Crystal, Symmetry, Case, Functional, Remark, Result
"TiSi2(001) (Strukturbericht C54, clean surface)", -, "C atom (in C3H9Pt; bonded to 3 H and Pt) of reacted Pt(MeCp)Me3 (split into C3H9Pt (on Si and Ti) and C6H7 (on Ti)), θ = 0.64 nm⁻²", r2SCAN ΔSCF on r2SCAN+rVV10 geometries, "its lab check passed, but had no case like this; the thin slab distorts; the surface is metastable, as it has a lower form; other products may be lower", binding energy Eb of the carbon 1s level with respect to the Fermi energy after calibration to one experimental line 283.73 eV
surface reaction MoO(OH)Br2_ads + H_ads → MoOBr2_ads + H2O_ads on Si-terminated tetragonal MoSi2(112), -, -, harmonic transition-state theory on RPBE//rev-vdW-DF2, "the surface itself rearranges; only an estimate, as no saddle converged; further bonds break past the saddle", "log10 of the forward reaction rate per site in s⁻¹ at unit coverages and 200 °C 4.1; log10 of the forward reaction rate per site in s⁻¹ at unit coverages and 300 °C 5.8; log10 of the forward reaction rate per site in s⁻¹ at unit coverages and 400 °C 7.0; lg(k_rev/s⁻¹) at 300 °C, site-normalised, unit coverages 9.8"
a-HfO2 with an OH site density of 6.7 sites/nm², -, "reaction O-H* + APTES → O-Si(OEt)2(C3H8N)* + EtOH (APTES = (3-aminopropyl)triethoxysilane), 1.19 nm² slab cell, gas phase at 10 Pa", transition-state theory on ωB97M-V//r2SCAN+rVV10, r2SCAN+rVV10 missed its lab check on sticking probabilities; one patch of a glass that a learned potential made; with estimated vibrations, "lg(r_net / s⁻¹) per site, competing pathways excluded, T = 150 °C -0.1; lg(r_net / s⁻¹) per site, competing pathways excluded, T = 250 °C 2.1; lg(r_net / s⁻¹) per site, competing pathways excluded, T = 350 °C 3.1; lg(r_net / s⁻¹) per site, competing pathways excluded, T = 450 °C 2.1"
ZnO (P63mc) with Se on 2.78% of the O sites (1.2×10²¹ cm⁻³), -, "periodic array of neutral dopants, at the undoped r2SCAN lattice, no spin-orbit coupling", HSE06 on r2SCAN geometries, not checked against measurements; the valence band edge is ill-defined, valence band edge shift due to doping (lowest split component) -0.101 eV; spectral weight of the lowest sublevel of the split valence band edge 64 %; shift caused by doping in the second lowest of the levels split from the top of the valence band 0.453 eV; Bloch spectral weight of the second level of the split VBM in order of increasing energy 28 %
reactant complex of the gas-phase ligand exchange Ir(C2H4)2Cp + Al(CH3)3 → Ir(C2H4)2(CH3) + Al(CH3)2Cp, -, singlet state, PW6B95-D3(BJ)//ωB97X-D3(BJ), not checked against measurements, ΔH_298 with respect to the isolated reactants -59.5 kJ/mol
α-Al2O3, R-3c, "Br on O's site, net spin 1 μB at charge +2 and 0 μB at charge +1, in a metastable form at charge +1", DFT-HSE06, one charge is never the lowest (negative U); such values missed their lab check, "Franck–Condon relaxation energy in charge state +2 after a vertical transition from charge state +1 1.08 eV; electron–phonon coupling strength (Huang–Rhys factor) in charge state +2, from the geometry of charge state +1 20; effective harmonic phonon energy of the q = +2 potential energy curve in the +2/+1 configuration coordinate diagram 41 meV; Franck–Condon relaxation energy in charge state +1 after a vertical transition from charge state +2 1.34 eV; electron–phonon coupling strength (Huang–Rhys factor) in charge state +1, from the geometry of charge state +2 24; effective harmonic phonon energy of the q = +1 potential energy curve in the +2/+1 configuration coordinate diagram 47 meV"
"gas-phase ligand-exchange intermediate (reactants Ta(CH3O)5 + AlH3, products TaH(CH3O)4 + AlH2(CH3O))", -, "S = 0, new bonds formed and old bonds not yet broken", ωB97M-V//ωB97X-D3(BJ), not checked against measurements, ΔH_298 with respect to the isolated reactants -168.3 kJ/mol
bare Si(100) p(2×2) surface with tilted dimers, -, "surface Si atom (bonded to 3 Si, and to S of the adsorbate; 0.4 Å below the adsorbate-free surface's top heavy atom) beside reacted SF6 (split into F3S (on Si) and 3 × F (on Si)), θ = 0.85 nm⁻²", HSE06 ΔSCF on r2SCAN+rVV10 geometries, "its lab check passed, but had no case like this; other products may be lower", BE(Si 2p3/2) relative to E_vac of the surface prior to adsorption (single-line experimental calibration) 105.05 eV; Si 2p3/2 binding energy shift relative to the substrate peak 0.76 eV
w-GaN:Lu with Lu at 8.33% of cation sites, -, "film orientation (0001), -3% biaxial strain, single quasi-random Ga44Lu4N48 supercell, lowest unconstrained path located for switching 48 formula units", DFT-PBEsol, not checked against measurements, energy barrier for polarization reversal 110.4 meV per formula unit
low quartz (SiO2), -, "migration of the Pt interstitial, path: the lowest for long-range travel along one line, charge 0", DFT-r2SCAN, a rival form or path lies close; not checked against measurements, "activation volume for migration (positive when the barrier increases with pressure) 0.6 Å3; dE_m/dε for in-plane biaxial strain, (001) plane (ε > 0 in tension) -17 meV/%; minimum strain derivative of the migration barrier over orientations, uniaxial stress along [100] (tensile strain positive) -23 meV/%; maximum strain derivative of the migration barrier over orientations, uniaxial stress along [100] (tensile strain positive) 6 meV/%"
cubic RuAl, "Pm-3m, #221", "isolated 0.78 nm thick (111) slab, 9 atomic planes, Al termination on each side, ordered H adsorption on the top surface at 6.5 atoms nm⁻²", PBEsol on rescaled r2SCAN geometries, -, electronic density of states D(EF) per atom of the conducting material 0.596 states/(eV atom)
W at the Σ13 symmetric tilt grain boundary of hcp Ru with boundary plane (31-40) and tilt axis [0001], -, one solute per 0.83 nm² of boundary area, RPBE, the same calculation in r2SCAN missed its lab check, energy change on moving the solute from a substitutional site in bulk Ru to the most stable segregation site -0.30 eV
tellurium-doped InAs (F-43m) with a dopant concentration of 6.6×10²⁰ atoms/cm³ (3.7% of the arsenic replaced), -, "regular array of uncharged dopant atoms, r2SCAN+rVV10-optimized cell of the undoped host, spin-orbit effects omitted", LAK on r2SCAN geometries, the same calculation in HSE06 missed its lab check, "shift of the absorption onset to higher energy on filling the rigid bands of the undoped host with as many electrons 1.333 eV; optical mass m_opt of the unperturbed host bands filled to the same electron concentration 0.253 mₑ; ħω_p (unscreened, undoped host in the RBA, equal electron density) 1.89 eV"
(10-10) 180° domain wall in wurtzite AlN, -, "zigzag polarity-inversion boundary (IDB*), +2% strain along both axes perpendicular to the polar axis", HSE06 on r2SCAN+rVV10 geometries, not checked against measurements, domain wall energy 224.7 mJ/m²; activation energy per unit area for moving the entire domain wall one step 426.6 mJ/m²
O vacancy with 2 added H atoms near the amorphous SiO2/amorphous InGaZnO4 interface, -, "within non-crystalline SiO2, 5.6 Å from interface no. 1", HISS, one site in one model; not checked against measurements, "passivation energy gain relative to 2 free H atoms (positive = bound), for charge +2 both with and without the added atoms 5.31 eV; passivation energy gain relative to 2 free H atoms (positive = bound), for charge +1 both with and without the added atoms 4.28 eV; passivation energy gain relative to 2 free H atoms (positive = bound), for charge 0 both with and without the added atoms 5.09 eV; binding energy against dissociation into 2 free H atoms (positive = bound), at EF = EC of amorphous InGaZnO4 5.31 eV"
Si at the Σ9 (114)[1-10] symmetric tilt boundary in body-centred cubic Mo, -, "solute in place of Mo, solute density per area 2.37 nm⁻²", PBEsol + Landauer transport, the same calculation in r2SCAN missed its lab check on pure metals' clean boundaries, solute contribution to the specific grain boundary resistance -0.012 fΩ m²; RA 0.829 fΩ m²; average reflection probability R 51.2 %; Landauer conductance divided by cross-sectional area 0.6183 ×10¹⁵ S/m²
fluorine substituting for oxygen in amorphous In2O3, -, "charge +1, as a fluoride ion, with F bonded to In at 2.13 Å, In at 2.21 Å, In at 2.36 Å, In at 2.57 Å", DFT-r2SCAN, a learned potential made the glass, "highest local vibrational mode frequency of the defect (harmonic, frozen host) 439 1/cm; QTAIM charge of that F atom -0.81 e"
monoclinic P21/c ZrO2 with 3.12% cation-site Ba doping and 1.56% of O sites vacant for charge compensation, -, "film constrained in plane to the (111) net of the polar phase, biaxially strained by +3%, own lowest-energy orientation, alloy modeled by one Zr31BaO63 SQS", DFT-PBEsol, not checked against measurements, "energy difference from the polar Pca2_1 film, E − E_film(Pca2_1) -46.2 meV per formula unit"
pristine anatase TiO2(101), -, "etch step *Ti + *OH + HF(g) → *Ti-F + H2O(g) (HF turning OH into H2O; once the site has reacted with 1 HF), 1.16 nm² supercell", RPBE//r2SCAN+rVV10, not checked against measurements; a better way to the gas may need less; the barrier may be largely the molecule's release from another site, "overall energy barrier, desorption included (largest energy rise from any state to any later state) 0.29 eV"
the gas-phase dissociative electron attachment e⁻ + TiBr2 → TiBr⁻ + Br, -, -, PBE0-D3(BJ)//ωB97X-D3(BJ), not checked against measurements, minimum energy thermochemically required for the reaction at 0 K 3.28 eV
interstitial N at the coincidence interface of NiAl(110) with two sheets of graphene, -, "interfacial area of 1.04 nm² per solute, 9:20 surface-cell matching, rotated 30°, strains of 0.8% and -1.2% applied to the graphene", rev-vdW-DF2, "not checked against measurements; an idealized interface, with no sites tried inside the graphene", lowest segregation energy relative to an interstitial site in bulk NiAl (negative = favored) -1.54 eV
reaction Ti(N(CH3)2)3* → Ti(N(CH3)2)2* + N(CH3)2* on Al-terminated γ-TiAl(110), -, -, rev-vdW-DF2, the program warned about an electronic state, transition-state Ti–N bond length for the bond being broken 3.17 angstrom; magnitude of the imaginary frequency at the transition state in the rigid-slab approximation 56 1/cm; net Bader charge of the adsorbate at the transition state -1.32 e; zero-point energy correction to the forward activation energy -0.06 eV
"Si nitride Si-N scission by H3PO4 (Si(NH2)2F-NHSiH3 cluster, aqueous phase)", -, "1 further explicit water, etchant at 1 mol/L, associative path", ωB97M-V/C-PCM//B3LYP-D4, "this method missed its lab check; probably overstates the barrier, as another protonated group would leave first; ωB97M-V's Si-N barriers are far below those from measured etch rates", Gibbs free energy barrier at 25 °C (largest rise from the reactants or any preceding minimum) 31.8 kJ/mol; decadic logarithm of the Eyring–Polanyi rate per bond in s⁻¹ at 25 °C with etchant at 1 mol dm⁻³ 7.2
gas-phase ligand-exchange reaction TiF4 + AlCl3 → TiClF3 + AlCl2F, -, -, collision-limit rate theory on r2SCAN-D4//ωB97X-D3(BJ), "not checked against measurements; no saddle was found, and the real rate may be far lower", log10 of the upper-bound bimolecular rate constant in cm³/(molecule·s) at 100 °C (high-pressure limit) -9.6; log10 of the upper-bound bimolecular rate constant in cm³/(molecule·s) at 200 °C (high-pressure limit) -9.6; log10 of the upper-bound bimolecular rate constant in cm³/(molecule·s) at 300 °C (high-pressure limit) -9.5; log10 of the upper-bound bimolecular rate constant in cm³/(molecule·s) at 400 °C (high-pressure limit) -9.5